DFT results

When the Mg-Rh compound Mg₇Rh (space group R3̄m) is calculated with r2SCAN meta-GGA, the rhodium 4d occupation number per atom is 9.0 and the Rh 4d-band center vs. EF (occupied states) is -1.93 eV. When Ba₂ZnP₂ (barium zinc phosphide) (space group Cmc2₁) is calculated with r²SCAN+rVV10, the barium 5p occupation number per atom is 6.0, the Ba 5p-band center vs. VBM (occupied states) is -13.29 eV, the zinc 3d occupation number per atom is 10, the Zn 3d-band center vs. VBM (occupied states) is -7.25 eV, the phosphorus 3p occupation number per atom is 4.9 and the P 3p-band center vs. VBM (occupied states) is -1.76 eV.